Calculated properties

When a dilute In dopant in Zr$_{3}$Ge in P4$_{2}$/n, tetragonal is calculated with r2SCAN meta-GGA (remark: it replaces Ge; with a chemical potential of -2.42 eV for the replaced atom), the solution energy referenced to the solute's elemental chemical potential is -0.43 eV. When the (110) facet of β-SeO$_{2}$ in Pmc2$_{1}$, orthorhombic (top layer O, then SeO, from the bulk band edges) is calculated with HSE06 hybrid DFT, the E$_{vac}$ − E$_{VBM}$ is 8.50 eV.